First-principles data

crystal & symmetry & system & functional & remark & result \\
\hline
transition state of the gas-phase protolysis Ni(CH2CHCH2)Cp + CH3CH2OH → Ni(CH3CH2O)Cp + CH3CHCH2 & - & via the spin-singlet route & ωB97X-D3(BJ) & spin-contaminated & imaginary frequency ν‡ (absolute value) 1435 cm⁻¹; net Hirshfeld charge on the first reactant moiety 0.04 e; unsigned net spin population on reactant 1's atoms 0.02 \\
m-ZrO2 & - & rhodium at the zirconium position, charge +2, spin 3/2, about C1 symmetry, nucleus: O with 3 Zr at 2.06 to 2.14 Å, 5.25 Å from the atom with the most spin & HSE06 & a lower, rearranged state exists & Fermi contact hyperfine coupling a_iso of ¹⁷O -2.68 MHz; uniaxial hyperfine constant b of the oxygen-17 nucleus (A∥ = a + 2b) -3.25 MHz; net unpaired spin inside the atomic Voronoi polyhedron 0.057 electrons; site-projected net spin of s character (PAW sphere) 0.001 electrons; local p-channel spin population (PAW-sphere projection) 0.051 electrons \\
gas-phase dissociative electron attachment e⁻ + PGMEA → CH3OCH2C(CH3)OC(O)CH3 + H⁻ & - & parent molecule: 1-methoxy-2-propyl acetate & CCSD(T)//ωB97X-D3(BJ) & not checked against measurements & thermochemical threshold at 0 K 3.50 eV \\
acid hydrolysis of the Si–Br bond in Si(SiH3)3–Br (a cluster model of halogen-etched silicon) by H3O⁺ in aqueous solution & - & 4 additional explicit H₂O, etchant at 1 mol L⁻¹, associative reaction path & ωB97M-V/SMD//B3LYP-D4 & this method missed its lab check; rough, as its top isn't a saddle; probably too high, as the hydronium must stay beside the bond & gas-phase electronic contribution to ΔG‡ at 25 °C 105.8 kJ mol⁻¹; implicit solvation contribution to the free energy barrier at 25 °C -123.6 kJ mol⁻¹; zero-point correction to the Gibbs free energy barrier at 25 °C 9.7 kJ mol⁻¹; thermal enthalpy term in the activation free energy at 25 °C -1.6 kJ mol⁻¹; entropic contribution (−TΔS‡) to the Gibbs free energy of activation at 25 °C 57.6 kJ mol⁻¹ \\
bilayer of GaSe-type GaInSe2 (Se-Ga-In-Se from the bottom) on SnSe2 in AbC BccB stacking & - & stacking order: bottom → top, anions: uppercase, in-plane lattices: strained to match & HSE06 on r2SCAN+rVV10 geometries & not checked against measurements & VBM relative to the vacuum level above (at 0.25 of the way from Γ to K) -6.482 eV; share of the VBM partial charge density in layer 1 from the bottom 14 %; share of the VBM partial charge density in layer 2 from the bottom 86 %; vacuum-aligned CBM at M (top-side vacuum reference) -5.362 eV; layer-resolved CBM weight (layer 1, numbered bottom to top) 97 %; layer-resolved CBM weight (layer 2, numbered bottom to top) 3 % \\
monoclinic HfO2 & P21/c & Al on Hf's site next to Ca on Hf's site, charge -3, atom: Ca with 7 O at 2.21 to 2.48 Å, part of the defect & r2SCAN & - & ground-state Bader charge of Ca 1.57 e \\
(101)-oriented alpha-cristobalite SiO2 with 4.9 Q3 Si-OH surface sites per nm² & - & band of the Si-O stretch of OH bonded to Hf and Si (one mode per cell) at the reacting site after the step O-SiMe3* + HfCl4 → O-HfCl3* + SiMe3Cl (earlier: SiMe3(NMe2) binds at O-H and loses NMe2 as HNMe2), cell covering 1.6 square nanometres & r2SCAN+rVV10 & the product may have lower forms & mean length of the bonds involved in the stretch 1.675 Å; longitudinal interatomic force constant (Cartesian IFC) of the bond 18.7 eV/Å² \\
CH3CH2O(ads) on CO-precovered Mo(110) with a CO areal density of 10.7 × 10^14 cm⁻² & - & 1.12 nm² of surface per periodic cell & optB88-vdW//rev-vdW-DF2 & the same calculation in rev-vdW-DF2 missed its lab check on clean surfaces & ΔE_form with CH4, H2O and H2 gases as the energy reference 0.63 eV; change in E_ads with respect to the pristine surface (positive = less strongly bound) 0.90 eV \\
the reaction RuCl4* + Al* → RuCl3* + AlCl* on Al/Ru-terminated RuAl(110) & - & - & RPBE//rev-vdW-DF2 & this method puts whole depositions too far uphill & energy change of the surface reaction, each species adsorbed on its own -0.30 eV \\
amorphous Ga-Zn-O with Ga:Zn = 5:1 & - & O atom (bonded to 3 Ga; 2.81 Å from the defect) at an O vacancy with one H 2.2 Å away (charge -1; as H on metal; the missing O was bonded to 2 Ga and 1 Zn; the metals nearest to the vacant site are Ga at 1.4 Å, Ga at 1.6 Å, Zn at 2.4 Å, Ga at 2.7 Å and Zn at 3.1 Å) & r2SCAN & such values missed their lab check; a learned potential made the glass; metals trap two of the electrons & ¹⁷O NMR quadrupolar coupling parameter C_Q 5.30 MHz; EFG asymmetry parameter η 0.37 \\
4-layer GaSe slab in the AbbA/CaaC/AbbA/BccB stacking order & - & stacking written from the bottom layer up, anion sites capitalized & rev-vdW-DF2 & not checked against measurements & atom-averaged electrostatic potential of layer 2 minus that of layer 1 (counting from the bottom) 38.1 mV; atom-averaged electrostatic potential of layer 3 minus that of layer 2 (counting from the bottom) -25.1 mV; atom-averaged electrostatic potential of layer 4 minus that of layer 3 (counting from the bottom) -36.9 mV \\
bilayer of GaSe-type GaInS2 (S-In-Ga-S from the bottom) on HfSe2 in AbC BaaB stacking & - & stacking order: bottom → top, anions: uppercase, in-plane lattices: strained to match & rev-vdW-DF2 & not checked against measurements & E_VBM − E_vac (top side) -5.418 eV; EC − E_vac,top -4.939 eV \\
β-Ga2O3 & - & oxygen self-interstitial, μ_tot(q = +1) = 1 μB, μ_tot(q = 0) = 0 μB & DD-r2SCAN & - & total mass-weighted distortion ΔQ (+1/0) 3.25 amu^½ Å; largest atom displacement on changing charge state, +1/0 0.35 Å \\
reaction iPr-dad* → CH3CH(CH3)NCHCH* + CH3CH(CH3)N* on Al-terminated NiAl(100) & - & iPr-dad: 1,4-diisopropyl-1,4-diazabutadiene & r2SCAN+rVV10//rev-vdW-DF2 & not checked against measurements & energy change of the surface reaction, each species adsorbed on its own -0.75 eV \\
Ti_3 cluster on 1L-MoSe2 & - & - & r2SCAN+rVV10 & this method missed its lab check; reactions weren't searched for, so a lower one may exist & energy of the configuration with broken surface bonds relative to the lowest-energy intact one -3.09 eV \\
wurtzite GaN & P63mc & beryllium interstitial defect adjacent to manganese at the gallium position, q = +1, S = 5/2, approximate Cs symmetry & PBEsol on HSE06 geometries & - & spin population summed over all Be atoms 0.03 electrons; spin population summed over all Ga atoms 0.18 electrons; spin population summed over all Mn atoms 4.27 electrons; spin population summed over all N atoms 0.52 electrons \\